DFT results

Crystal & Space group & Case & Functional & Remark & Result \\
\hline
Ti$_3$Zn & Pmm2, orthorhombic & (001)-plane biaxial strain: +1.5%, cell clamped out of plane & DFT-PBE & - & calculated band gap E$_g$ 0.00 eV \\
FePdCo$_2$ & I4/mmm, tetragonal & - & DFT-PBEsol & - & mass per unit volume 9.864 g/cm³; mean distance to the closest neighbouring atom 2.554 Å; lattice constant a 3.612 Å; lattice parameter c 7.230 Å; ⟨d⟩ from the Co site to its 12 NNs 2.555 Å \\
Ge$_4$AlInN$_2$ & P$\bar{6}$m2, hexagonal & - & PET-OMAD-S (machine-learned potential) & - & ΔE$_f$ 0.24 eV/atom \\
AgInSe$_2$ & R3m, rhombohedral & - & PET-MAD-S 1.6 (machine-learned potential) & - & energy relative to the I$\bar{4}$2d phase 83.09 meV/atom \\
ZrSeTe & - & free-standing 2D crystal & DFT-PBEsol & - & work function Φ 4.93 eV \\
LaFeSi & P4/nmm, tetragonal & - & DFT-PBEsol & without LO-TO splitting & highest phonon wavenumber at q = 0 (without LO–TO splitting) 390 cm^-1 \\
CuGe2N3 & Cmc21 & -2.4% biaxial strain in the (001) plane, other dimensions held & DFT-PBE & - & average DOS within approximately ±0.4 eV of the Fermi level 0.030 states/eV per atom; E$_{strained}$ − E$_{unstrained}$ 17.89 meV/atom; average in-plane normal stress (+ tensile, − compressive) -10.00 GPa \\
Ge$_3$Si$_2$C & I$\bar{4}$m2, tetragonal & - & SevenNet-l3i5 (machine-learned potential) & - & average volume per atom 18.5 Å^3/atom \\
Hf$_3$ZrO$_8$ & Pmm2, orthorhombic & - & HSEsol & - & calculated minimum vertical band gap 6.147 eV \\
Sc$_2$Te$_3$ & - & free-standing 2D crystal & SevenNet-l3i5 (machine-learned potential) & - & lowest zone-centre optic mode frequency (negative when imaginary) 39.46 cm^-1 \\
HfNbO4 & P21/m & - & DFT-r2SCAN & - & calculated band gap E$_g$ 0.00 eV \\
Mg$_4$CuGaO$_6$ & P2/m, monoclinic & P = 2 GPa & SevenNet-l3i5 (machine-learned potential) & - & average volume per atom 9.8 Å^3/atom \\
RuCo & P3m1 & -2% biaxial strain in the (0001) plane & DFT-PBEsol & - & net magnetization 0.51 μB per atom \\
Sn$_2$Si & Imm2, orthorhombic & P = 4 GPa & DFT-PBEsol & - & lattice constant a 4.262 Å; length of lattice vector b 12.80 Å; lattice parameter c 6.049 Å; mass per unit volume 5.344 g/cm³; mean distance to the closest neighbouring atom 2.574 Å; ⟨d⟩ from the Sn site to its 4 NNs 2.650 Å \\
cubic Ag$_2$O & Pn$\bar{3}$m, cubic & -0.5% (001) biaxial strain & PET-OMat-S (machine-learned potential) & - & E$_{strained}$ − E$_{unstrained}$ -0.011 meV/atom; average in-plane normal stress (+ tensile, − compressive) 0.046 GPa \\
CaMg2Sb2 & P-3m1 & +1% uniaxial strain along [11-20], other dimensions held & HSE06@PBE & - & calculated band gap E$_g$ 1.36 eV \\
Na4ZrCO6 & C2 & +1.5% biaxial strain in the (010) plane & DFT-PBE & - & maximum distance from Na to its first-shell neighbors 2.510 Å; perpendicular strain ε$_⊥$ along the (010) normal -1.830 % \\
RhNiAl$_2$ & P4/mmm, tetragonal & uniaxial strain ε = -1.2% along [001] & DFT-PBE & - & average volume per atom 12.8 Å^3/atom \\
Ru$_2$RhNi & P3m1, trigonal & - & DFT-r2SCAN & - & average DOS within approximately ±0.2 eV of the Fermi level 1.182 states/eV per atom \\
Ti$_3$AlN & Pm$\bar{3}$m, cubic & uniaxial strain ε = -3% along [110] & vdW-DF-cx & - & calculated band gap E$_g$ 0.00 eV \\
Ba$_2$SrHf$_3$O$_9$ & Cmmm, orthorhombic & - & TPSS & - & calculated minimum vertical band gap 3.986 eV \\
GeZr2TiO8 & I-4 & - & DFT-r2SCAN & doubtful: it includes the strain energy of another functional's geometry & ΔE$_f$ -3.20 eV/atom \\
ScGa$_2$AlSe$_6$ & R3, rhombohedral & - & PBE0 & - & calculated band gap E$_g$ 2.22 eV \\
Cs$_3$BrI$_2$ & P4/mmm, tetragonal & - & DFT (LDA) & - & harmonic mean of the directional hole effective masses 1.028 m0; isotropic shear modulus μ (Hill approximation) 11.04 GPa; Young's modulus E in the Hill approximation 27.67 GPa; elastic stiffness coefficient c$_{11}$ 34.50 GPa; elastic stiffness coefficient c$_{12}$ 10.43 GPa \\